Simulation summary

Calculations on Zn2PN3 (Cmc2_1) with HSE06 with spin-orbit coupling where it matters, at 300 K yield an electron density-of-states effective mass (HSE06) of 0.34 m_0.
Calculations on GaAl2N3 (Cm) with HSE06 with spin-orbit coupling where it matters, at 300 K yield an electron density-of-states effective mass (HSE06) of 0.28 m_0.
With HSE06 with spin-orbit coupling where it matters, at 300 K, we obtain for ordered In0.5Ga0.5N (I-42d) an electron density-of-states effective mass (HSE06) of 0.13 m_0.
Calculations on InAl3P4 (P-43m) with HSE06 with spin-orbit coupling where it matters, at 300 K yield an electron density-of-states effective mass (HSE06) of 0.83 m_0.
With HSE06 with spin-orbit coupling where it matters, at 300 K, we obtain for CuAu-I ordered In0.5Ga0.5As (P-4m2) an electron density-of-states effective mass (HSE06) of 0.04 m_0.
Calculations on cubic spinel ZnIn2O4 with HSE06 with spin-orbit coupling where it matters, at 300 K yield an electron density-of-states effective mass (HSE06) of 0.24 m_0.
Calculations on SrIn2P2 (P6_3/mmc) with HSE06 with spin-orbit coupling where it matters, at 300 K yield an electron density-of-states effective mass (HSE06) of 0.11 m_0.
Calculations on CdTeI (C2/m) with HSE06 with spin-orbit coupling where it matters, at 300 K yield an electron density-of-states effective mass (HSE06) of 0.48 m_0.
Calculations on Be2Sn2AsP3 (C2) with HSE06 with spin-orbit coupling where it matters, at 300 K yield an electron density-of-states effective mass (HSE06) of 0.81 m_0.
Calculations on Sn5O2(PO4)2 (P-1) with HSE06 with spin-orbit coupling where it matters, at 300 K yield an electron density-of-states effective mass (HSE06) of 1.40 m_0.
Calculations on In2GeSe (I-42d) with HSE06 with spin-orbit coupling where it matters, at 300 K yield an electron density-of-states effective mass (HSE06) of 0.03 m_0.
Calculations on β-NaFeO2-type CdGeN2 with HSE06 with spin-orbit coupling where it matters, at 300 K yield an electron density-of-states effective mass (HSE06) of 0.18 m_0.
Calculations on PbGa2O4 (Ama2) with HSE06 with spin-orbit coupling where it matters, at 300 K yield an electron density-of-states effective mass (HSE06) of 1.13 m_0.
With HSE06 with spin-orbit coupling where it matters, at 300 K, we obtain for MgHgSn2P4 (I-4) an electron density-of-states effective mass (HSE06) of 0.10 m_0.